Simulation summary

tetragonal TiWPt2Si4 (P4/mmm, no. 123), neutral tungsten vacancy, 32 atoms per supercell, pure elements as reference
functional: GGA-PBEsol
formation enthalpy: 1.17 eV

RhPdNi2Ge2 (P4mm)
functional: LDA
electronic density of states near the Fermi level (within about 0.4 eV): 0.462 states/eV per atom

monoclinic In2Ga2S3Se3 (Cm, no. 8), neutral indium vacancy (5-fold site), supercell of 30 atoms
functional: HSE06+D3(BJ)
calculated largest spacing between adjacent energy levels near the Fermi level: 1.044 eV
calculated energy of the lowest unoccupied state relative to the highest occupied state: 0.000 eV

orthorhombic BaPd2Al(100) slab (Pmmn, no. 59), 4.3 Å thick film
functional: GGA-PBEsol
average nearest-neighbor distance: 2.651 Å
z_max − z_min of the slab's atomic positions: 2.589 Å
shortest nearest-neighbor distance: 2.437 Å

tetragonal InGe3 (I4/mmm, no. 139)
functional: r²SCAN
volume per atom: 20.7 Å³/atom

tetragonal SrPtGe3(100) slab (I4mm, no. 107), 9.0 Å thick film
functional: GGA-PBEsol
electron work function: 4.05 eV

wolframite-type InNbO4
functional: DD-RSH-CAM
calculated largest spacing between adjacent energy levels near the Fermi level: 5.998 eV
calculated energy of the lowest unoccupied state relative to the highest occupied state: 5.998 eV

trigonal RbMgRhCl6 (P312, no. 149)
functional: SevenNet-0 (machine-learned potential)
lowest zone-center optical phonon frequency (negative if imaginary): 52.69 cm⁻¹

monoclinic InAlP2 (Pm, no. 6), substitutional lead impurity at the indium site (site 3 of 3), 1 in every 6 substituted
functional: GGA-PBEsol
remark: doubtful
total magnetic moment per cell: 0.099 Bohr magnetons
maximum atom-resolved spin moment: 0.015 Bohr magnetons

half-Heusler TiPtGe (F-43m, no. 216), substitutional bismuth impurity at the platinum site, doped with 12.5% bismuth
functional: PBEsol+DMFT
largest local d moment surviving at long times in the paramagnet: 0.322 Bohr magnetons
largest instantaneous d-electron local moment: 1.594 Bohr magnetons

monoclinic K2CaSn2S4 (C2/m, no. 12), neutral sulfur vacancy (5-fold site), 27 atoms per supercell, pure elements as reference
functional: PET-OMat-S (machine-learned potential)
formation enthalpy: 2.70 eV

rhombohedral CdCl2 (R-3m, no. 166), two-dimensional (2D) nanosheet, thickness of 5 layers
functional: rev-vdW-DF2
cleavage energy E_cl: 0.20 J m⁻²

hexagonal CrN2(11-20) slab (P-6m2, no. 187), 6.7 Å thick film
functional: GGA-PBEsol
maximum atom-resolved spin moment: 1.786 Bohr magnetons

tetragonal TiCoAgAl(110) slab (P4mm, no. 99), 16.1 Å thick film
functional: r²SCAN
average nearest-neighbor distance: 2.512 Å
z_max − z_min of the slab's atomic positions: 14.32 Å
shortest nearest-neighbor distance: 2.312 Å

orthorhombic Pd2B(010) slab (Pnnm, no. 58), 7.6 Å thick film
functional: SG4
remark: doubtful: it includes the strain energy of another functional's geometry
surface energy σ: 1.91 J m⁻²

Mg2HgO3 (C2/m)
functional: r²SCAN+D3(BJ)
remark: doubtful: the cell and its end members may not have kept one structure
ΔH_mix relative to HgO (P3221) and MgO (P3221): 211.3 meV/atom

Ge2AlTaO6, substitutional bismuth impurity at the germanium site in a sheet, 1 in every 6 substituted
functional: TASK
remark: doubtful
ionisation energy: 3.54 eV

MgPd2Ga (Fm-3m), (110) surface, 6.5 Å film
functional: r²SCAN+rVV10
electron work function: 4.46 eV

monoclinic Ca2HfTaN4 (P2/m, no. 10), neutral calcium vacancy (site 2 of 2), supercell of 32 atoms
functional: HSE06
electronic density of states near the Fermi level (within about 0.4 eV): 0.124 states/eV per atom

tetragonal Ti2PtSi2 (P4/mbm, no. 127)
functional: HSE12s
electronic density of states near the Fermi level (within about 0.4 eV): 0.409 states/eV per atom

ZrSnSe4, two-dimensional (2D) nanosheet
functional: optB86b-vdW
electronic density of states near the Fermi level (within about 0.4 eV): 0.285 states/eV per atom

monoclinic Fe2Pd5 (C2/c, no. 15)
functional: GGA-PBEsol
lowest zone-center optical phonon frequency (negative if imaginary): 83.09 cm⁻¹

tetragonal LiSrP (P4/nmm, no. 129), neutral strontium vacancy, supercell of 24 atoms
functional: HSE12
remark: doubtful: the moment doesn't fit the electron count, so bands are partly filled on this k-mesh
calculated largest spacing between adjacent energy levels near the Fermi level: 1.892 eV
calculated energy of the lowest unoccupied state relative to the highest occupied state: 0.000 eV
total magnetic moment per cell: 1 Bohr magnetons
maximum atom-resolved spin moment: 0.159 Bohr magnetons

monoclinic ZrTa5Mo6 (C2/m, no. 12), neutral tantalum vacancy (site 3 of 3), supercell of 24 atoms
functional: r²SCAN
average outward movement of the atoms coordinating the defect site: -0.040 Å
largest displacement magnitude among host-lattice atoms: 0.078 Å